{"compound": "TaNb4VC3", "space_group": "P3m1", "system": "N substituting for C (next to 3 Nb and 3 V), 1 in 12", "method": "r2SCAN", "lattice constant a [Å]": 3.097, "lattice constant c [Å]": 14.64, "mean distance from the doped site to its 6 nearest neighbours [Å]": 2.122, "change in volume per atom [%]": -0.260}